Simulation summary

DFT-HSE06 run on wurtzite BeO (P63mc), Sb migration by the interstitial mechanism, path: the lowest for long-range travel within one plane, charge -1 (remark: not checked against measurements) finished: diffusion energy barrier = 1.30 eV
TASK run on Ga on As's site near the interface of pseudomorphic In0.5Ga0.5As on InP(001), 6.7 Å into the In0.5Ga0.5As from interface 1, at a site bonded to 2 Ga + 2 In (remark: one site in one model; shallow levels aren't counted) finished: thermodynamically stable charge state for E_F at the In0.5Ga0.5As valence band maximum = 0.00 e, thermodynamically stable charge state at E_F = E_CBM in In0.5Ga0.5As = -2 e
HSE06 ΔSCF on r2SCAN geometries run on amorphous In-Ga-Zn-O (In:Ga:Zn = 2:1:3), Zn atom (neighbours O at 1.94, 1.97, 2.10, 2.20 and 2.30 Å; nearest metal Zn at 2.48 Å), defect-free, quenched sample 4 (remark: not checked against measurements; a learned potential made the glass) finished: Zn 2p core-level shift (CLS) from the mean Zn binding energy in the pristine film = -0.32 eV
RPBE on rescaled rev-vdW-DF2 geometries run on N* on Cu(110), 1.8 N atoms/nm², most stable site (remark: the same calculation in rev-vdW-DF2 missed its lab check on pure metals) finished: binding energy of N to the surface with respect to gaseous NH3 minus 3/2 H2 (negative when exothermic) = 2.23 eV
DFT-PBEsol run on β-Si3N4(0001) surface terminated with 6.0 NH2 and 6.0 NH per nm², band of the Si-N stretch of NH2 bonded to Si (mixed with the motion of the slab's own bonds; 9 modes per cell), 1.5 nm² cell (remark: such values missed their lab check in r2SCAN+rVV10) finished: intensity-weighted band center in the harmonic approximation = 812 cm-1
r2SCAN+rVV10//rev-vdW-DF2 run on the reaction SiH3CH3* → SiH2CH3* + H* on Si-terminated tetragonal WSi2(112) precovered with 8.0 Cl per nm², 1.24 nm² cell (remark: the same calculation in rev-vdW-DF2 missed its lab check on clean surfaces' barriers; the surface itself rearranges; the layer rearranges into a higher form than its reference, and a lower one may exist; the layer rearranges into a lower form than its reference; the layer has a lower arrangement that the search missed; counts from the reactant's rearranged layer; the top may be too high, as its layer is in a higher form than the reactant's; may include a further rebuilding of the surface) finished: activation energy of the reverse reaction from the separately adsorbed products = 1.77 eV
r2SCAN+rVV10 run on a regular Si-Si bond near the interface of SiO2 on Si(001) (model 2), 1.9 Å into the Si from interface 1, total charge 0, reaction: Si-Si + HF → Si-F + H-Si (remark: one path at one site in one model; an end point may not be fully relaxed; not checked against measurements) finished: E_TS − E(site⁰) − E(HF, gas) = 1.24 eV, final-state energy relative to the isolated neutral site and gas-phase HF = -1.11 eV
r2SCAN on HSE06 geometries run on rutile GeO2, germanium-site vanadium, charge -1, spin 1, about D2h symmetry, nucleus: O with 3 Ge at 1.86 to 1.93 Å, 3.46 Å from the atom with the most spin, mean of 4 alike (remark: in a test radical the isotropic part was over 25% off the all-electron value) finished: a_iso(¹⁷O) = -2.52 MHz, anisotropic part b of the ¹⁷O hyperfine interaction (A∥ = a_iso + 2b) = -0.25 MHz
r2SCAN+rVV10 run on bare ruthenium (0001) substrate, band of the in-plane vibration of H bonded to three Ru (mixed with the up-and-down vibration of H bonded to three Ru; the higher in wavenumber of 2 such; 3 modes per cell) at the reacting site after the step SiH3* → SiH2* + H* (earlier: SiH4 dissociates at its bond to H), 1.0 nm² cell (remark: such values missed their lab check in r2SCAN+rVV10; other bonds also changed, which the equation doesn't show; the product may have lower forms) finished: intensity-weighted band center in the harmonic approximation = 759 cm-1, harmonic frequency ω of the deuterated analog (D for H) = 537 cm-1
RPBE-D3//r2SCAN+rVV10 run on SiH2Cl2/fluorinated anatase-TiO2(001), 4.7 nm⁻² terminal F, coverage 0.78 per nm², reacted: split into SiH2Cl (on O and Ti) and Cl (on Ti), 1 Si-Cl bond opened (remark: not checked against measurements; the real surface's reconstruction is left out; other products may be lower) finished: E_ads for reactive adsorption from the gas phase (negative if exothermic) = -0.40 eV
DFT-r2SCAN run on amorphous In-Ga oxide (In:Ga = 3:1), O atom (bonded to 2 In and 2 Ga; to 1 In and 2 Ga without the defect; 3.97 Å from the defect) at an O vacancy with one H 3.7 Å away (charge -1; as H on metal; the missing O was bonded to 2 In and 1 Ga; the metals nearest to the vacant site are In at 2.0 Å, In at 2.0 Å, In at 3.4 Å, In at 3.4 Å and In at 3.5 Å) (remark: such values missed their lab check; a learned potential made the glass; metals trap two of the electrons, and in HSE06 such forms are almost never as stable as charge +1) finished: NQCC C_Q for ¹⁷O = 2.29 MHz, quadrupole asymmetry parameter η = 0.84
r2SCAN+rVV10//rev-vdW-DF2 run on reaction Ni(EtCp)2(g) + SiH4(g) → NiSi(s) + 2 cyclo[C(CHCH3)CHCHCHCH](g) + 3 H2(g) (remark: this method missed its lab check, putting depositions too far uphill) finished: ΔE_elec of reaction = 0.91 eV, reaction free energy at 200 °C with each gas at 1 bar = -1.29 eV, reaction free energy at 300 °C with each gas at 1 bar = -1.68 eV, reaction free energy at 400 °C with each gas at 1 bar = -2.07 eV
r2SCAN molecular dynamics run on clean (110) surface of InP, recoil ejection of In from the surface, kick along the outward normal to the In atom, which has 3 In-P bonds to the surface and lies 0.64 Å below the highest atom, 1.47 nm² cell at 0 K, one trajectory after a recoil of 6.812 eV finished: strongest attractive force pulling the indium atom back towards the surface = 2.42 eV/Å, In height change z − z_0 at the peak restoring force = 1.16 Å, outgoing angle θ_out measured from the normal as the In gets clear of the surface = 10 degrees, in-plane kinetic energy of In on leaving the surface = 0.03 eV, E_k(slab) when the In gets clear of the surface = 0.64 eV, Δr_max of the slab atoms as the ejected In comes clear = 0.85 Å
r2SCAN ΔSCF on r2SCAN+rVV10 geometries run on bare Ir(111) slab, surface Ir atom (bonded to 9 Ir, and to Cl of the adsorbate; 0.1 Å above the adsorbate-free surface's top heavy atom; one of 4 alike) beside intact adsorbed WCl6, coverage 0.98 per nm² (remark: its lab check passed, but had no case like this; at best metastable, as a reacted form is lower) finished: Ir 4f7/2 binding energy (referenced to the Fermi level, calibrated to one measured line) = 60.61 eV, Ir 4f7/2 binding energy shift relative to the substrate peak = -0.20 eV, Ir 4f7/2 initial-state shift vs. the substrate line = -0.26 eV, Ir 4f7/2 XPS shift due to final-state effects, measured from the substrate's own peak = 0.06 eV
DFT-HSE06 run on HfZrO4 (Pc), Ga_Hf–La_Zr pair, polar orthorhombic phase, Hf and Zr in alternate (001) planes, charge -1, spin 1/2, about C1 symmetry, nucleus: Ga with 5 O at 1.89 to 2.10 Å, part of the defect, 2.69 Å from the atom with the most spin (remark: this charge is never the stable one; the isotropic part lacks core polarization) finished: ⁶⁹Ga isotropic hyperfine coupling = -29.1 MHz, ⁶⁹Ga anisotropic hyperfine parameter b (A∥ = a + 2b) = 0.26 MHz
PBEsol ΔSCF on r2SCAN geometries run on c-BN, C_N–S_N pair, charge 0, atom: S with 4 B at 1.78 to 1.79 Å, part of the defect (remark: such values missed their lab check, which had only other elements) finished: S 2p binding energy minus that of sulfur substituting for nitrogen in charge state +1 = -0.83 eV
ωB97X-D3(BJ) run on gas-phase reaction Hf(CH3O)(MeCp)2(CH3) + Si(O)(OSiH3)2 → Hf(OSi(CH3)(OSiH3)2)(CH3O)(MeCp)2, second reactant: a molecular model of a silanone, which is an Si=O; surface modeled: silica finished: Hf···C separation in the product after cleavage of this bond = 4.74 Å, Hf-C Mayer BO (cleaved bond, product) = 0.00, length of the newly formed Hf–O bond in the product = 2.00 Å, Hf-O Mayer BO (bond formed, product) = 0.85, length of the newly formed Si–C bond in the product = 1.85 Å, Si-C Mayer BO (bond formed, product) = 1.23
PBEsol on HSE06 geometries run on AlN, Ge_Al–N_i pair, charge -1, spin 1/2, about Cs symmetry, nucleus: Al with 4 N at 1.87 to 1.89 Å, 3.21 Å from the atom with the most spin, mean of 2 alike (remark: this charge is never the stable one; the isotropic part lacks core polarization) finished: isotropic ²⁷Al HFCC = 11.9 MHz, ²⁷Al anisotropic hyperfine constant b (A∥ = a + 2b) = 1.34 MHz
rev-vdW-DF2//r2SCAN+rVV10 run on (101)-oriented α-cristobalite SiO2 with 4.9 single surface silanol groups per square nanometer, etch step (*O)2(*S)SiF + HF(g) + NH3(g) → (*O)2SiF2 + *SH + NH3(g) (HF breaking the Si-S back bond, with NH3 as the proton's relay; S in place of one of the site's O neighbours), 1.63 nm² cell (remark: not checked against measurements) finished: ΔE (separated reactants → separated products) = 0.07 eV, reaction energy from separated reactants to separated products at the most favorable site found = 0.02 eV, ΔE (separated reactants → adsorbed products) = -0.70 eV, E_des of the gaseous product = 0.77 eV
DFT-HSE06 run on GaN, Cd_Ga–Ge_Ga pair, charge +1, spin 1/2, about C1 symmetry, nucleus: Ga with 4 N at 1.93 to 1.97 Å, 5.16 Å from the atom with the most spin (remark: the isotropic part lacks core polarization) finished: smallest-magnitude principal value of the ⁶⁹Ga hyperfine tensor = -13.6 MHz, ⁶⁹Ga principal hyperfine coupling constant (second largest in magnitude) = -21.1 MHz, gallium-69 hyperfine parameter along the principal axis of strongest coupling = -21.2 MHz
r2SCAN+rVV10 run on regular Ge-Ge bond near the GeO2/Ge(001) interface (model 2), 0.0 Å into the Ge from interface 1, total charge 0, reaction: Ge-Ge + HF → Ge-F + H-Ge (remark: one path at one site in one model; may include a change elsewhere in the stack; not checked against measurements) finished: energy change from the isolated neutral site and gaseous HF to the initial state = -0.51 eV, E_TS − E(site⁰) − E(HF, gas) = 1.32 eV
HSE06 on r2SCAN geometries run on Ga2O3 in the amorphous phase, O atom (bonded to 3 Ga; 3.24 Å from the defect) at an O vacancy (charge 0; the missing O was bonded to 3 Ga; nearest metals Ga at 1.4 Å, Ga at 1.5 Å, Ga at 2.3 Å, Ga at 3.3 Å and Ga at 3.3 Å) (remark: such values missed their lab check; a learned potential made the glass) finished: NQCC C_Q for ¹⁷O = 5.61 MHz
r2SCAN + one-dimensional multiphonon theory with HSE06 coupling run on monoclinic HfO2 (P2_1/c), Ta_Hf–H_i pair, net spin 1 μB at charge -1 and 2 μB at charge -2, in a metastable form at charge -1 (remark: the pair isn't bound at some charges; from an extrapolated curve; such values missed their lab check badly, and real capture can be far faster) finished: direct nonradiative multiphonon electron capture cross section at T = 300 K, initial charge state -1 = 4.7e-18 cm²
optB86b-vdW on r2SCAN geometries run on TiB2 (P6/mmm), Zn dissolved, rich limits set by the pure elements or spontaneous vacancies, ignoring other compounds (remark: the same calculation in r2SCAN missed its lab check; may not be converged with the cell's size; this route is in doubt) finished: equilibrium activation energy for diffusion by the Ti vacancy mechanism, relative to its most stable site (Ti-rich limit) = 12.88 eV, activation energy for Ti-vacancy-mediated diffusion at equilibrium under B-rich conditions, referenced to the most stable site = 7.07 eV